Simulation summary

Crystal  Space group  Functional  Result
monoclinic RbFeIrO<sub>6</sub>  C2  r2SCAN+U  electron density of states mass 4.9 m_e; effective density of conduction states at 300 K 2.7e+20 per cm³; distance to the next conduction band of its spin 0.04 eV; distance to the conduction bottom of the other spin 0.06 eV; hole mass 4.2 m_e; hole density of states mass 2.9 m_e
C10H12N6O  C2/c  r2SCAN+rVV10  electron density of states mass 9.0 m_e; effective density of conduction states at 300 K 6.7e+20 per cm³; distance to the next conduction band 0.33 eV; hole mass 5.8 m_e; hole density of states mass 7.1 m_e; effective density of valence states at 300 K 4.7e+20 per cm³
trigonal KSrPuBr<sub>6</sub>  P-31c  r2SCAN+rVV10  electron density of states mass 17 m_e; effective density of conduction states at 300 K 1.7e+21 per cm³; distance to the next conduction band of its spin 0.00 eV; distance to the conduction bottom of the other spin 1.68 eV; hole density of states mass 22 m_e; effective density of valence states at 300 K 2.7e+21 per cm³
AlSiTe  R-3m  r2SCAN+rVV10  electron density of states mass 2.2 m_e; effective density of conduction states at 300 K 8.4e+19 per cm³; distance to the next conduction band 0.04 eV; hole mass 0.38 m_e; hole density of states mass 0.59 m_e; effective density of valence states at 300 K 1.2e+19 per cm³
monoclinic Fr<sub>2</sub>SbF<sub>8</sub>  C2/m  r2SCAN  electron density of states mass 16 m_e; effective density of conduction states at 300 K 1.6e+21 per cm³; distance to the next conduction band of its spin 2.35 eV; distance to the conduction bottom of the other spin 2.35 eV; hole density of states mass 21 m_e; effective density of valence states at 300 K 2.4e+21 per cm³
monoclinic C<sub>14</sub>H<sub>12</sub>O<sub>4</sub>S  Cc  r2SCAN+rVV10  electron density of states mass 9.9 m_e; effective density of conduction states at 300 K 7.8e+20 per cm³; distance to the next conduction band 0.01 eV; hole mass 11 m_e; hole density of states mass 10 m_e; effective density of valence states at 300 K 8e+20 per cm³
trigonal AcFeIO<sub>6</sub>  P312  r2SCAN  electron density of states mass 3.5 m_e; effective density of conduction states at 300 K 1.7e+20 per cm³; distance to the next conduction band of its spin 0.26 eV; hole mass 7.7 m_e; hole density of states mass 10 m_e; effective density of valence states at 300 K 8.5e+20 per cm³
triclinic MgNi<sub>2</sub>AsO<sub>6</sub>  P1  r2SCAN+U  electron density of states mass 12 m_e; effective density of conduction states at 300 K 1.1e+21 per cm³; distance to the next conduction band of its spin 1.75 eV; hole mass 8.2 m_e; hole density of states mass 8.5 m_e; effective density of valence states at 300 K 6.3e+20 per cm³
MnSc3Se6  R-3  r2SCAN  electron density of states mass 3.8 m_e; effective density of conduction states at 300 K 1.8e+20 per cm³; distance to the next conduction band of its spin 0.00 eV; distance to the conduction bottom of the other spin 1.18 eV; hole mass 3.2 m_e; hole density of states mass 4.8 m_e
cubic Na<sub>4</sub>FeCl<sub>6</sub>F  F-43m  r2SCAN+U+rVV10  electron density of states mass 19 m_e; effective density of conduction states at 300 K 2.1e+21 per cm³; distance to the next conduction band of its spin 0.00 eV; hole mass 9.4 m_e; hole density of states mass 8.1 m_e; effective density of valence states at 300 K 5.7e+20 per cm³
orthorhombic Sr<sub>2</sub>NiHfS<sub>5</sub>  Cmc2<sub>1</sub>  r2SCAN  electron density of states mass 2.5 m_e; effective density of conduction states at 300 K 1e+20 per cm³; distance to the next conduction band of its spin 0.00 eV; hole mass 0.73 m_e; hole density of states mass 1.0 m_e; effective density of valence states at 300 K 2.6e+19 per cm³
monoclinic Sr<sub>2</sub>HfVO<sub>6</sub>  C2/m  r2SCAN+U  electron density of states mass 2.1 m_e; effective density of conduction states at 300 K 7.9e+19 per cm³; distance to the next conduction band of its spin 0.11 eV; hole mass 8.6 m_e; hole density of states mass 19 m_e; effective density of valence states at 300 K 2e+21 per cm³
monoclinic KTe<sub>2</sub>O<sub>6</sub>  C2/m  r2SCAN  electron density of states mass 1.2 m_e; effective density of conduction states at 300 K 3.4e+19 per cm³; distance to the next conduction band 0.69 eV; hole mass 5.5 m_e; hole density of states mass 6.7 m_e; effective density of valence states at 300 K 4.4e+20 per cm³
orthorhombic lithium thioantimonate(III)  Pna2<sub>1</sub>  r2SCAN  electron density of states mass 2.5 m_e; effective density of conduction states at 300 K 1e+20 per cm³; distance to the next conduction band 0.00 eV; hole mass 2.1 m_e; hole density of states mass 2.9 m_e; effective density of valence states at 300 K 1.3e+20 per cm³
tetragonal BaLa<sub>2</sub>Cr<sub>2</sub>O<sub>7</sub>  I4/mmm  r2SCAN+U  electron density of states mass 1.1 m_e; effective density of conduction states at 300 K 2.7e+19 per cm³; distance to the next conduction band of its spin 0.32 eV; hole mass 3.3 m_e; hole density of states mass 4.5 m_e; effective density of valence states at 300 K 2.4e+20 per cm³
trigonal nickel tantalate  P321  r2SCAN+U  electron density of states mass 5.1 m_e; effective density of conduction states at 300 K 2.9e+20 per cm³; distance to the next conduction band of its spin 0.08 eV; distance to the conduction bottom of the other spin 0.01 eV; hole mass 2.0 m_e; hole density of states mass 1.8 m_e
monoclinic K<sub>5</sub>NaF<sub>6</sub>  C2/m  r2SCAN  electron density of states mass 0.55 m_e; effective density of conduction states at 300 K 1e+19 per cm³; distance to the next conduction band 2.61 eV; hole mass 8.8 m_e; hole density of states mass 22 m_e; effective density of valence states at 300 K 2.5e+21 per cm³
tetragonal monoammonium arsenate  I-42d  r2SCAN  electron density of states mass 0.51 m_e; effective density of conduction states at 300 K 9.3e+18 per cm³; distance to the next conduction band 2.53 eV; hole mass 21 m_e; hole density of states mass 26 m_e; effective density of valence states at 300 K 3.3e+21 per cm³
orthorhombic Rb<sub>3</sub>CoO<sub>4</sub>  Imm2  r2SCAN+U  electron density of states mass 7.0 m_e; effective density of conduction states at 300 K 4.6e+20 per cm³; distance to the next conduction band 0.16 eV; hole mass 5.4 m_e; hole density of states mass 5.4 m_e; effective density of valence states at 300 K 3.1e+20 per cm³
monoclinic RbInP<sub>2</sub>Se<sub>7</sub>  C2  r2SCAN+rVV10  electron density of states mass 1.6 m_e; effective density of conduction states at 300 K 5e+19 per cm³; distance to the next conduction band 0.34 eV; hole mass 0.75 m_e; hole density of states mass 1.5 m_e; effective density of valence states at 300 K 4.5e+19 per cm³
orthorhombic ZnTi<sub>2</sub>O<sub>2</sub>(PO<sub>4</sub>)<sub>2</sub>  Fdd2  r2SCAN  electron density of states mass 19 m_e; effective density of conduction states at 300 K 2.1e+21 per cm³; distance to the next conduction band 0.00 eV; hole mass 3.6 m_e; hole density of states mass 8.9 m_e; effective density of valence states at 300 K 6.7e+20 per cm³
orthorhombic Cs<sub>2</sub>RbCoF<sub>6</sub>  Immm  r2SCAN+U  electron density of states mass 20 m_e; effective density of conduction states at 300 K 2.3e+21 per cm³; distance to the next conduction band of its spin 0.19 eV; hole density of states mass 25 m_e; effective density of valence states at 300 K 3.1e+21 per cm³; distance to the next valence band of its spin 0.04 eV
monoclinic Rb<sub>2</sub>YGaBr<sub>6</sub>  P2<sub>1</sub>/c  r2SCAN+rVV10  electron density of states mass 1.2 m_e; effective density of conduction states at 300 K 3.4e+19 per cm³; distance to the next conduction band 0.00 eV; hole mass 1.2 m_e; hole density of states mass 1.8 m_e; effective density of valence states at 300 K 6.2e+19 per cm³
C10H10Br6N2O2U  P-1  r2SCAN+rVV10  electron density of states mass 27 m_e; effective density of conduction states at 300 K 3.6e+21 per cm³; distance to the next conduction band 0.13 eV; hole mass 11 m_e; hole density of states mass 10 m_e; effective density of valence states at 300 K 8.4e+20 per cm³
monoclinic SrMnCl<sub>5</sub>  C2/c  r2SCAN+U+rVV10  electron density of states mass 12 m_e; effective density of conduction states at 300 K 1e+21 per cm³; distance to the next conduction band of its spin 0.00 eV; hole mass 1.7 m_e; hole density of states mass 6.1 m_e; effective density of valence states at 300 K 3.8e+20 per cm³
triclinic Cr<sub>4</sub>OF<sub>11</sub>  P1  r2SCAN+U  electron density of states mass 25 m_e; effective density of conduction states at 300 K 3.1e+21 per cm³; distance to the next conduction band of its spin 1.67 eV; hole density of states mass 23 m_e; effective density of valence states at 300 K 2.7e+21 per cm³; distance to the next valence band of its spin 0.38 eV
RbLi3U4S12  Im-3  r2SCAN  electron density of states mass 12 m_e; effective density of conduction states at 300 K 1e+21 per cm³; distance to the next conduction band of its spin 0.00 eV; hole density of states mass 40 m_e; effective density of valence states at 300 K 6.3e+21 per cm³; distance to the next valence band of its spin 0.00 eV
orthorhombic KZnPuSe<sub>3</sub>  Cmcm  r2SCAN+rVV10  electron density of states mass 4.6 m_e; effective density of conduction states at 300 K 2.5e+20 per cm³; distance to the next conduction band of its spin 0.07 eV; distance to the conduction bottom of the other spin 1.00 eV; hole mass 1.1 m_e; hole density of states mass 1.3 m_e
triclinic Li<sub>6</sub>Rh<sub>2</sub>O<sub>7</sub>  P-1  r2SCAN  electron density of states mass 7.7 m_e; effective density of conduction states at 300 K 5.4e+20 per cm³; distance to the next conduction band of its spin 0.06 eV; distance to the conduction bottom of the other spin 1.44 eV; hole mass 2.8 m_e; hole density of states mass 2.1 m_e
monoclinic C<sub>6</sub>H<sub>18</sub>N<sub>2</sub>O<sub>6</sub>P<sub>2</sub>  P2<sub>1</sub>/c  r2SCAN+rVV10  electron density of states mass 1.0 m_e; effective density of conduction states at 300 K 2.6e+19 per cm³; distance to the next conduction band 0.42 eV; hole mass 10 m_e; hole density of states mass 11 m_e; effective density of valence states at 300 K 9e+20 per cm³
PbCo3(P2O7)2  P21/c  r2SCAN+U  electron density of states mass 26 m_e; effective density of conduction states at 300 K 3.3e+21 per cm³; distance to the next conduction band of its spin 0.00 eV; hole mass 20 m_e; hole density of states mass 12 m_e; effective density of valence states at 300 K 1e+21 per cm³
monoclinic Cs<sub>2</sub>Cu<sub>2</sub>NpSe<sub>4</sub>  C2/m  r2SCAN+rVV10  electron density of states mass 6.8 m_e; effective density of conduction states at 300 K 4.5e+20 per cm³; distance to the next conduction band of its spin 0.01 eV; hole mass 1.1 m_e; hole density of states mass 2.8 m_e; effective density of valence states at 300 K 1.2e+20 per cm³